Computed values

With DFT-PBEsol, we obtain for the (11-20) surface plane of Ga4NP2Sb (space group P3m1) (9.5 Å thick) a valence band maximum below the vacuum level of 4.7 eV.
Calculations on the (0001) surface plane of In2Te3 (space group R-3c) (6.7 Å thick) with TASK yield a valence band maximum below the vacuum level of 5.4 eV.
Calculations on a (11-20) surface slab of LuFrS2 (approximately 8 Å thick, indexed in the ordered unit cell, with Cs on the outermost Fr sites) with SG4 yield a valence band maximum below the vacuum level of 4.1 eV.
Calculations on the (010) surface plane of MgSbSe2I (space group C2/m) (4.0 Å thick) with HISS+SOC yield a valence band maximum below the vacuum level of 6.7 eV.
With DFT (LDA), we obtain for a two-dimensional crystal of Ga4In2Te3Se3 (space group Cm) (2 ML) (remark: doubtful) a valence band maximum below the vacuum level of 5.5 eV.
With DFT-HSE06, we obtain for the (010) surface plane of GaCuSTe (space group Cc) (4.0 Å thick) a valence band maximum below the vacuum level of 6.0 eV.
With MS1, we obtain for the (010) surface plane of AuAg3S2 (space group Ibam) (6.3 Å thick) a valence band maximum below the vacuum level of 5.0 eV.
With r2SCAN+D3(BJ), we obtain for a two-dimensional crystal of CaSr2I6 (space group C2/m) (1 ML) a valence band maximum below the vacuum level of 7.2 eV.